NbNi$_2$Ga [P4/mmm] was studied in DFT (r2SCAN), where its mass density equals 8.976 g/cc, its average nearest-neighbour interatomic distance equals 2.522 Å, its lattice parameter a equals 2.790 Å, its lattice constant c equals 6.653 Å and its average Ga-site bond length (14 nearest neighbors) equals 2.677 Å.
Within DFT (r2SCAN), PdZn [C2/m] is found to have a mass density of 10.10 g/cc, an average nearest-neighbour interatomic distance of 2.612 Å, a lattice parameter a of 9.388 Å, a b-axis lattice constant of 2.856 Å, a lattice constant c of 4.399 Å and a cell angle beta (conventional cell) of 106.8 deg.
Ba$_2$AlAu [P3m1] was studied in DFT (r2SCAN), where its mass density equals 4.985 g/cc, its average nearest-neighbour interatomic distance equals 2.940 Å, its lattice parameter a equals 4.499 Å, its lattice constant c equals 9.474 Å and its average Al-site bond length (3 nearest neighbors) equals 2.644 Å.
HfPd$_5$ [Cmmm] was studied in DFT (r2SCAN), where its mass density equals 12.64 g/cc, its average nearest-neighbour interatomic distance equals 2.774 Å, its lattice parameter a equals 3.996 Å, its b-axis lattice constant equals 11.70 Å, its lattice constant c equals 3.992 Å and its average Hf-site bond length (12 nearest neighbors) equals 2.793 Å.
Experimentally, Al2Ru (Fddd) has a density of 6.206 g/cm³ (X-ray). Within DFT (r2SCAN), Al$_2$Ru [Pmmm] is found to have a mass density of 6.195 g/cc, an average nearest-neighbour interatomic distance of 2.572 Å, a lattice parameter a of 3.122 Å, a b-axis lattice constant of 3.126 Å, a lattice constant c of 8.515 Å and an average Ru-site bond length (12 nearest neighbors) of 2.732 Å.
ZrTiMo [I4mm] was studied in DFT (r2SCAN), where its mass density equals 7.071 g/cc, its average nearest-neighbour interatomic distance equals 2.752 Å, its lattice parameter a equals 3.308 Å, its lattice constant c equals 10.09 Å and its average Ti-site bond length (13 nearest neighbors) equals 3.028 Å.
Within DFT (r2SCAN), CaY$_2$Zn$_2$Au [I4mm] is found to have a mass density of 6.503 g/cc, an average nearest-neighbour interatomic distance of 3.061 Å, a lattice parameter a of 5.087 Å, a lattice constant c of 21.53 Å and a mean first-shell distance at the Zn site of 3.304 Å.
LuTaGe$_4$ [Amm2] was studied in DFT (r2SCAN), where its mass density equals 9.922 g/cc, its average nearest-neighbour interatomic distance equals 2.662 Å, its lattice parameter a equals 3.752 Å, its b-axis lattice constant equals 3.792 Å, its lattice constant c equals 15.21 Å and its average Ta-site bond length (10 nearest neighbors) equals 2.824 Å.
MgHg3S3Te [Pmn21] was studied in DFT (r2SCAN), where its mass density equals 6.448 g/cc, its average nearest-neighbour interatomic distance equals 2.543 Å, its lattice parameter a equals 8.487 Å, its b-axis lattice constant equals 7.409 Å, its lattice constant c equals 6.961 Å and its average Mg-site bond length (4 nearest neighbors) equals 2.543 Å.
In experiments on NaAlMo2O8 (monoclinic, C2/c), the density is 3.638 g/cm³ (theoretical density from crystal structure). NaAlMo$_2$O$_8$ [P-3m1] was studied in hybrid DFT (HSE06), where its mass density equals 3.607 g/cc, its average nearest-neighbour interatomic distance equals 1.823 Å, its lattice parameter a equals 5.543 Å, its lattice constant c equals 6.400 Å and its average Na-site bond length (12 nearest neighbors) equals 2.886 Å.
CaLaNi$_2$As$_2$ [P-3m1] was studied in DFT (r2SCAN), where its mass density equals 6.204 g/cc, its average nearest-neighbour interatomic distance equals 2.607 Å, its lattice parameter a equals 4.075 Å, its lattice constant c equals 8.304 Å and its average La-site bond length (12 nearest neighbors) equals 3.153 Å.
When unstrained IrAl (Pm-3m) is measured, the density is 13.709 g/cm³ (X-ray). Within DFT (r2SCAN), B2 IrAl [Pm-3m] (-1.5% axial strain in the [001] direction) is found to have a mass density of 13.66 g/cc, an average nearest-neighbour interatomic distance of 2.587 Å, a minimum first-shell coordination distance d$_{min}$ of Ir of 2.587 Å, a d$_{max}$ from Ir to its first coordination shell of 2.587 Å and an avg. transverse strain ε$_T$ of 0.453 %.
Within r²SCAN+rVV10, Zr$_3$Te$_4$Se$_2$ [Cm] is found to have a mass density of 5.918 g/cc, an average nearest-neighbour interatomic distance of 2.780 Å, a lattice parameter a of 14.87 Å, a b-axis lattice constant of 3.922 Å, a lattice constant c of 9.483 Å and a cell angle beta (conventional cell) of 107.0 deg.
Within r²SCAN+rVV10, HfTiS$_4$ [C2/c] is found to have a mass density of 4.707 g/cc, an average nearest-neighbour interatomic distance of 2.454 Å, a lattice parameter a of 11.62 Å, a b-axis lattice constant of 7.057 Å, a lattice constant c of 6.103 Å and a cell angle beta (conventional cell) of 90.01 deg.
Ti$_4$AgAl$_5$ [P4/mmm] was studied in DFT (r2SCAN), where its mass density equals 4.481 g/cc, its average nearest-neighbour interatomic distance equals 2.818 Å, its lattice parameter a equals 2.837 Å, its lattice constant c equals 19.99 Å and its average Ti-site bond length (8 nearest neighbors) equals 2.825 Å.
Within DFT (r2SCAN), Sr$_2$CN$_2$BrI [Cm] is found to have a mass density of 3.882 g/cc, an average nearest-neighbour interatomic distance of 2.196 Å, a lattice parameter a of 9.850 Å, a b-axis lattice constant of 4.373 Å, a lattice constant c of 8.432 Å and a cell angle beta (conventional cell) of 96.20 deg.
Zr$_3$O$_4$ [I4/mmm] was studied in DFT (r2SCAN), where its mass density equals 6.471 g/cc, its average nearest-neighbour interatomic distance equals 2.207 Å, its lattice parameter a equals 4.441 Å, its lattice constant c equals 8.788 Å and its average Zr-site bond length (6 nearest neighbors) equals 2.222 Å.
In$_4$Ga$_3$AlAs$_8$ [P-4m2] was studied in DFT (r2SCAN), where its mass density equals 5.267 g/cc, its average nearest-neighbour interatomic distance equals 2.516 Å, its lattice parameter a equals 4.156 Å, its lattice constant c equals 23.63 Å and its average As-site bond length (4 nearest neighbors) equals 2.551 Å.
Within DFT (r2SCAN), Rb2AuCuTe2 [P-6m2] is found to have a mass density of 5.807 g/cc, an average nearest-neighbour interatomic distance of 3.032 Å, a lattice parameter a of 4.628 Å, a lattice constant c of 10.59 Å and an average Rb-site bond length (12 nearest neighbors) of 3.761 Å.
Within DFT (r2SCAN), Cd$_3$SnSeTe$_3$ [P4/mmm] is found to have a mass density of 6.825 g/cc, an average nearest-neighbour interatomic distance of 2.907 Å, a lattice parameter a of 4.306 Å, a lattice constant c of 12.04 Å and an average Cd-site bond length (6 nearest neighbors) of 3.023 Å.
Within DFT (r2SCAN), RuCu$_2$Al [Pmmm] is found to have a mass density of 8.455 g/cc, an average nearest-neighbour interatomic distance of 2.506 Å, a lattice parameter a of 3.155 Å, a b-axis lattice constant of 3.894 Å, a lattice constant c of 4.079 Å and an average Ru-site bond length (12 nearest neighbors) of 2.635 Å.
MoRh$_2$Cu [I4/mmm] was studied in DFT (r2SCAN), where its mass density equals 11.15 g/cc, its average nearest-neighbour interatomic distance equals 2.655 Å and its average distance from Mo to its 12 nearest neighbors equals 2.681 Å.
Within DFT (PBEsol), Zr$_2$Au$_3$Ag [P4mm] is found to have a mass density of 13.35 g/cc, an average nearest-neighbour interatomic distance of 2.871 Å, a lattice parameter a of 3.538 Å, a lattice constant c of 8.753 Å and an average Zr-site bond length (10 nearest neighbors) of 2.905 Å.
Within DFT (r2SCAN), CuRh$_2$Pt [I4/mmm] is found to have a mass density of 14.16 g/cc, an average nearest-neighbour interatomic distance of 2.678 Å, a lattice parameter a of 3.797 Å, a lattice constant c of 7.555 Å and an average Cu-site bond length (12 nearest neighbors) of 2.680 Å.
Within DFT (r2SCAN), Al$_3$PSb$_2$ [Pmm2] is found to have a mass density of 3.758 g/cc, an average nearest-neighbour interatomic distance of 2.511 Å, a lattice parameter a of 4.198 Å, a b-axis lattice constant of 12.62 Å, a lattice constant c of 5.926 Å and an average Al-site bond length (4 nearest neighbors) of 2.576 Å.
TaNbIr$_4$Al$_6$ [I4/mmm] was studied in DFT (r2SCAN), where its mass density equals 11.53 g/cc, its average nearest-neighbour interatomic distance equals 2.623 Å, its lattice parameter a equals 4.164 Å, its lattice constant c equals 20.02 Å and its average Ir-site bond length (8 nearest neighbors) equals 2.582 Å.
Experiment gives Pd3Si (Fe3C type, Pnma) a density of 10.12 g/cm³. Pd3Si [Pm-3m] was studied in DFT (r2SCAN), where its mass density equals 10.18 g/cc, its average nearest-neighbour interatomic distance equals 2.716 Å, its lattice parameter a equals 3.841 Å and its average Pd-site bond length (12 nearest neighbors) equals 2.716 Å.
Ga$_4$AlSb$_5$ [R3m] was studied in DFT (r2SCAN), where its mass density equals 5.244 g/cc, its average nearest-neighbour interatomic distance equals 2.657 Å, its lattice parameter a equals 4.344 Å, its lattice constant c equals 53.16 Å and its average Sb-site bond length (4 nearest neighbors) equals 2.660 Å.
RbNaTeCl$_6$ [P312] was studied in DFT (r2SCAN), where its mass density equals 2.471 g/cc, its average nearest-neighbour interatomic distance equals 2.669 Å, its lattice parameter a equals 7.003 Å, its lattice constant c equals 7.101 Å and its average Cl-site bond length (2 nearest neighbors) equals 2.675 Å.
Within hybrid DFT (HSE06), Ba$_4$Ca$_2$HfO$_8$ [I4/mmm] is found to have a mass density of 5.466 g/cc, an average nearest-neighbour interatomic distance of 2.382 Å, a lattice parameter a of 7.403 Å, a lattice constant c of 10.38 Å, an average distance from Ba to its 6 nearest neighbors of 2.639 Å and an average distance from Ca to its 6 nearest neighbors of 2.636 Å.
Sn2Sc2Se5 [P-3m1] was studied in r²SCAN+rVV10, where its mass density equals 5.215 g/cc, its average nearest-neighbour interatomic distance equals 2.794 Å, its lattice parameter a equals 4.011 Å, its lattice constant c equals 16.51 Å and its mean first-shell distance at the Se site equals 2.861 Å.
Within DFT (r2SCAN), KNaCa2I2Br4 [Amm2] is found to have a mass density of 3.508 g/cc, an average nearest-neighbour interatomic distance of 3.022 Å, a lattice parameter a of 11.52 Å, a b-axis lattice constant of 4.228 Å, a lattice constant c of 13.91 Å and a mean first-shell distance at the I site of 3.154 Å.